Computed values

Q: What does r²SCAN give for Ge-doped Zn$_2$SnO$_4$ (P$_{4122}$) with 3.12% of the Zn sites substituted (7.7×10²⁰ cm⁻³) (periodic array of neutral dopants, site beside 6 O, at the undoped r2SCAN lattice, second-lowest competing form, site symmetry 2) (remark: not checked against measurements)?
A: The energy relative to the preferred form with site symmetry 2 is 0.28 eV, the mean nearest-neighbor distance of Ge is 2.210 Å, the shortest nearest-neighbor distance of Ge is 1.980 Å, the longest nearest-neighbor distance of Ge is 2.455 Å and the displacement of Ge from the lattice site is 0.09 Å.